Simulation summary

When monoclinic MnO [No. 8] is calculated with HSE06, the maximum local spin moment is 4.451 Bohr magnetons. When MnO (Fm-3m) is measured, the ordered moment is 4.58 μB (for Mn).